According to r2SCAN meta-GGA, Zr4IrGa (I422) has a first-step H2 uptake by mass of 0.16 %.